First-principles data

PBEsol (partly with r²SCAN force constants) + T-matrix and Boltzmann transport gives interstitial B (B_i) in diamond (carbon) (1E20 defects/cc, defect charge +1, free-carrier scattering off) (remark: the same calculation in r2SCAN missed its lab check on dopants that give free carriers; from a small supercell, whose images affect the defect strongly) a 200 K lattice thermal conductivity of 994 W m⁻¹ K⁻¹, a 400 K lattice thermal conductivity of 468 W m⁻¹ K⁻¹ and a 600 K lattice thermal conductivity of 402 W m⁻¹ K⁻¹.
PBEsol (partly with r²SCAN force constants) + T-matrix and Boltzmann transport predicts that Al-site Sn (Sn_Al) in aluminum arsenide (AlAs) (1E20 defects/cc, defect charge +1, free-carrier scattering off) (remark: the same calculation in r2SCAN missed its lab check on dopants that give free carriers; the defect's scattering is probably a little low) has a 200 K lattice thermal conductivity of 45.4 W m⁻¹ K⁻¹, a 400 K lattice thermal conductivity of 25.8 W m⁻¹ K⁻¹ and a 600 K lattice thermal conductivity of 17.9 W m⁻¹ K⁻¹.
r²SCAN + T-matrix and Boltzmann transport gives Ga-site P (P_Ga) in gallium nitride (GaN) (defect charge +2, conc. 1E20 cm-3, w/o free-carrier scattering, directional avg.) (remark: this method missed its lab check on dopants that give free carriers; the defect's scattering is probably a little low) a 200 K lattice thermal conductivity of 238 W m⁻¹ K⁻¹, a 400 K lattice thermal conductivity of 108 W m⁻¹ K⁻¹ and a 600 K lattice thermal conductivity of 72.8 W m⁻¹ K⁻¹.
r²SCAN + T-matrix and Boltzmann transport gives interstitial Mg (Mg_i) in silicon (Si) (1E20 defects/cc, defect charge +2, free-carrier scattering off) (remark: this method missed its lab check on dopants that give free carriers) a 200 K lattice thermal conductivity of 188 W m⁻¹ K⁻¹, a 400 K lattice thermal conductivity of 85.3 W m⁻¹ K⁻¹ and a 600 K lattice thermal conductivity of 56.2 W m⁻¹ K⁻¹.
HSE06 (partly with r²SCAN force constants) + T-matrix and Boltzmann transport predicts that Ga-site Bi (Bi_Ga) in gallium arsenide (GaAs) (neutral charge state, defect density 1×10²⁰ cm⁻³) (remark: the same calculation in r2SCAN missed its lab check; from a small supercell, whose images affect the defect strongly) has a 200 K lattice thermal conductivity of 26.0 W m⁻¹ K⁻¹, a 400 K lattice thermal conductivity of 15.9 W m⁻¹ K⁻¹ and a 600 K lattice thermal conductivity of 11.6 W m⁻¹ K⁻¹.
As measured, SnO2 (P42/mnm) has a thermal conductivity of 30.3 W/(m K) (ceramic, 311 K, 98% SnO2, bulk density 6.62 g/cm3). r²SCAN + Boltzmann transport (3- and 4-phonon and isotope scattering) gives rutile tin dioxide (#136) (averaged over crystallographic directions) (remark: not checked against measurements) a 200 K lattice thermal conductivity of 80.3 W m⁻¹ K⁻¹, a 300 K lattice thermal conductivity of 47.1 W m⁻¹ K⁻¹, a 400 K lattice thermal conductivity of 33.1 W m⁻¹ K⁻¹ and a 600 K lattice thermal conductivity of 20.7 W m⁻¹ K⁻¹.
HSE06 (partly with r²SCAN force constants) + T-matrix and Boltzmann transport gives B-site Ge (Ge_B) in cubic boron nitride (BN) (#216) (1E20 defects/cc, defect charge +1, free-carrier scattering off) (remark: the same calculation in r2SCAN missed its lab check on dopants that give free carriers; the defect's scattering is probably a little low; from a small supercell, whose images affect the defect strongly) a 200 K lattice thermal conductivity of 553 W m⁻¹ K⁻¹, a 400 K lattice thermal conductivity of 332 W m⁻¹ K⁻¹ and a 600 K lattice thermal conductivity of 284 W m⁻¹ K⁻¹.
PBEsol (partly with r²SCAN force constants) + T-matrix and Boltzmann transport gives interstitial Fe (Fe_i) in corundum-type gallium oxide (charge state +2, 4 unpaired electrons, free-carrier scattering neglected, defect concentration 1 × 10²⁰ cm⁻³, directionally averaged) (remark: the same calculation in r2SCAN missed its lab check on dopants that give free carriers; the defect's scattering is probably a little low; leaves out scattering by the defect's spin or reorientation) a 200 K lattice thermal conductivity of 17.2 W m⁻¹ K⁻¹, a 400 K lattice thermal conductivity of 8.86 W m⁻¹ K⁻¹ and a 600 K lattice thermal conductivity of 6.18 W m⁻¹ K⁻¹.
HSE06 (partly with r²SCAN force constants) + T-matrix and Boltzmann transport gives Ge-site Mg (Mg_Ge) in zinc-blende GeSi (ordered supercell, q = 0, 2 unpaired spins, defect density 1e20 cm⁻³) (remark: the same calculation in r2SCAN missed its lab check; leaves out scattering by the defect's spin or reorientation; the change in the bonds probably reaches beyond the atoms calculated; rough, as its electronic state depends on the k-points; the real, disordered material conducts heat much less well) a 200 K lattice thermal conductivity of 61.2 W m⁻¹ K⁻¹, a 400 K lattice thermal conductivity of 37.3 W m⁻¹ K⁻¹ and a 600 K lattice thermal conductivity of 28.6 W m⁻¹ K⁻¹.
r²SCAN + T-matrix and Boltzmann transport gives Si-site Sb (Sb_Si) in 4H-silicon carbide (4H structure, h site of the Si sublattice, defect charge +1, 1 × 10^20 defects per cm³, scattering by free carriers omitted, mean over directions) (remark: this method missed its lab check on dopants that give free carriers; the defect's scattering is probably a little low) a 200 K lattice thermal conductivity of 254 W m⁻¹ K⁻¹, a 400 K lattice thermal conductivity of 126 W m⁻¹ K⁻¹ and a 600 K lattice thermal conductivity of 87.7 W m⁻¹ K⁻¹.
r²SCAN + T-matrix and Boltzmann transport gives B-site Mg (Mg_B) in cubic boron arsenide (#216) (1E20 defects/cc, defect charge -1, free-carrier scattering off) (remark: this method missed its lab check on dopants that give free carriers) a 200 K lattice thermal conductivity of 175 W m⁻¹ K⁻¹, a 400 K lattice thermal conductivity of 109 W m⁻¹ K⁻¹ and a 600 K lattice thermal conductivity of 86.8 W m⁻¹ K⁻¹.
PBEsol (partly with r²SCAN force constants) + T-matrix and Boltzmann transport gives Ga-site In (In_Ga) in gallium phosphide (GaP) (neutral charge state, defect density 1×10²⁰ cm⁻³) (remark: the same calculation in r2SCAN missed its lab check) a 200 K lattice thermal conductivity of 72.3 W m⁻¹ K⁻¹, a 400 K lattice thermal conductivity of 37.0 W m⁻¹ K⁻¹ and a 600 K lattice thermal conductivity of 25.0 W m⁻¹ K⁻¹.
HSE06 (partly with r²SCAN force constants) + T-matrix and Boltzmann transport predicts that interstitial Li (Li_i) in β-silicon nitride (defect charge +1, conc. 1E20 cm-3, w/o free-carrier scattering, directional avg.) (remark: the same calculation in r2SCAN missed its lab check on dopants that give free carriers; the defect's scattering is probably a little low; this method makes the pure crystal's conductivity far too high; rough, as an atom is too loosely held to be harmonic) has a 200 K lattice thermal conductivity of 294 W m⁻¹ K⁻¹, a 400 K lattice thermal conductivity of 122 W m⁻¹ K⁻¹ and a 600 K lattice thermal conductivity of 75.0 W m⁻¹ K⁻¹.
r²SCAN + T-matrix and Boltzmann transport gives P-site As (As_P) in indium phosphide (InP) (neutral charge state, defect density 1×10²⁰ cm⁻³) (remark: this method missed its lab check) a 200 K lattice thermal conductivity of 63.0 W m⁻¹ K⁻¹, a 400 K lattice thermal conductivity of 31.2 W m⁻¹ K⁻¹ and a 600 K lattice thermal conductivity of 19.5 W m⁻¹ K⁻¹.
PBEsol (partly with r²SCAN force constants) + T-matrix and Boltzmann transport predicts that Er on Ga's site in ZnInGaO4 (R3m) (ordered model, neutral, 1e20 defects/cm³, averaged over directions) (remark: the same calculation in r2SCAN missed its lab check; the real, disordered material conducts heat much less well) has a 200 K lattice thermal conductivity of 30.6 W m⁻¹ K⁻¹, a 400 K lattice thermal conductivity of 13.9 W m⁻¹ K⁻¹ and a 600 K lattice thermal conductivity of 9.02 W m⁻¹ K⁻¹.
HSE06 (partly with r²SCAN force constants) + T-matrix and Boltzmann transport gives B-site Cr (Cr_B) in zinc-blende boron phosphide (neutral defect with 3 unpaired electrons, concentration 1 × 10²⁰ cm⁻³) (remark: the same calculation in r2SCAN missed its lab check; leaves out scattering by the defect's spin or reorientation; rough, as its electronic state depends on the k-points; rough, as an atom is too loosely held to be harmonic) a 200 K lattice thermal conductivity of 91.9 W m⁻¹ K⁻¹, a 400 K lattice thermal conductivity of 77.6 W m⁻¹ K⁻¹ and a 600 K lattice thermal conductivity of 64.1 W m⁻¹ K⁻¹.
Measurements on InAs (F-43m) find a thermal conductivity of 0.28 W/(cm K), or 28 W/(m K). HSE06 (partly with r²SCAN force constants) + Boltzmann transport (3- and 4-phonon and isotope scattering) predicts that indium arsenide (InAs) (remark: only informally compared with measurements) has a 200 K lattice thermal conductivity of 45.8 W m⁻¹ K⁻¹, a 300 K lattice thermal conductivity of 27.3 W m⁻¹ K⁻¹, a 400 K lattice thermal conductivity of 19.0 W m⁻¹ K⁻¹ and a 600 K lattice thermal conductivity of 11.4 W m⁻¹ K⁻¹.
PBEsol (partly with r²SCAN force constants) + T-matrix and Boltzmann transport predicts that V on Al's site in wurtzite AlN (P63mc) (charge +2, no free-carrier scattering, 1e20 defects/cm³, averaged over directions) (remark: the same calculation in r2SCAN missed its lab check on dopants that give free carriers; the defect's scattering is probably a little low) has a 200 K lattice thermal conductivity of 310 W m⁻¹ K⁻¹, a 400 K lattice thermal conductivity of 142 W m⁻¹ K⁻¹ and a 600 K lattice thermal conductivity of 94.2 W m⁻¹ K⁻¹.
HSE06 (partly with r²SCAN force constants) + T-matrix and Boltzmann transport gives a vacancy on Al's site in zinc-blende AlP (F-43m) (charge -3, no free-carrier scattering, 1e20 defects/cm³) (remark: the same calculation in r2SCAN missed its lab check on dopants that give free carriers; the defect's scattering is probably a little low; the change in the bonds probably reaches beyond the atoms calculated; a lower structure may have been missed; this charge state may not be the stable one) a 200 K lattice thermal conductivity of 59.5 W m⁻¹ K⁻¹, a 400 K lattice thermal conductivity of 34.4 W m⁻¹ K⁻¹ and a 600 K lattice thermal conductivity of 25.2 W m⁻¹ K⁻¹.
PBEsol (partly with r²SCAN force constants) + T-matrix and Boltzmann transport gives a vacancy on Al's site in aluminum antimonide (AlSb) (1E20 defects/cc, defect charge -3, free-carrier scattering off) (remark: the same calculation in r2SCAN missed its lab check on dopants that give free carriers; the defect's scattering is probably a little low; the change in the bonds probably reaches beyond the atoms calculated; from a small supercell, whose images affect the defect strongly; a lower structure may have been missed; this charge state may not be the stable one) a 200 K lattice thermal conductivity of 19.6 W m⁻¹ K⁻¹, a 400 K lattice thermal conductivity of 12.0 W m⁻¹ K⁻¹ and a 600 K lattice thermal conductivity of 8.82 W m⁻¹ K⁻¹.
HSE06 (partly with r²SCAN force constants) + T-matrix and Boltzmann transport gives Ge-site Y (Y_Ge) in rutile germanium dioxide (defect charge -1, conc. 1E20 cm-3, w/o free-carrier scattering, directional avg.) (remark: the same calculation in r2SCAN missed its lab check on dopants that give free carriers; the defect's scattering is probably a little low) a 200 K lattice thermal conductivity of 60.3 W m⁻¹ K⁻¹, a 400 K lattice thermal conductivity of 29.2 W m⁻¹ K⁻¹ and a 600 K lattice thermal conductivity of 19.6 W m⁻¹ K⁻¹.
When MgO (Fm-3m) is measured, the thermal conductivity is 36 W/(m K) (filler material). r²SCAN + Boltzmann transport (3- and 4-phonon and isotope scattering) gives magnesium oxide (MgO) (remark: not checked against measurements) a 200 K lattice thermal conductivity of 88.4 W m⁻¹ K⁻¹, a 300 K lattice thermal conductivity of 53.8 W m⁻¹ K⁻¹, a 400 K lattice thermal conductivity of 38.4 W m⁻¹ K⁻¹ and a 600 K lattice thermal conductivity of 23.7 W m⁻¹ K⁻¹.
r²SCAN + T-matrix and Boltzmann transport predicts that Hf-site Zr (Zr_Hf) in monoclinic hafnium oxide (uncharged defects at 1E20/cm3, mean over crystal directions) (remark: this method missed its lab check; the host's anharmonic force constants fit less well than usual) has a 200 K lattice thermal conductivity of 20.4 W m⁻¹ K⁻¹, a 400 K lattice thermal conductivity of 9.26 W m⁻¹ K⁻¹ and a 600 K lattice thermal conductivity of 6.21 W m⁻¹ K⁻¹.
PBEsol (partly with r²SCAN force constants) + T-matrix and Boltzmann transport predicts that Be-site Mg (Mg_Be) in bromellite (beryllium oxide) (defect charge -2, conc. 1E20 cm-3, w/o free-carrier scattering, directional avg.) (remark: the same calculation in r2SCAN missed its lab check on dopants that give free carriers; the defect's scattering is probably a little low) has a 200 K lattice thermal conductivity of 115 W m⁻¹ K⁻¹, a 400 K lattice thermal conductivity of 87.4 W m⁻¹ K⁻¹ and a 600 K lattice thermal conductivity of 70.5 W m⁻¹ K⁻¹.